Computed values

PBEsol predicts that neutral Se on the S site (Se(S)) (site 2 of 3) in Pb6S5Se (P-3m1, no. 164) (vs. pure elements, 36 atoms/cell) has an E_f of 0.07 eV.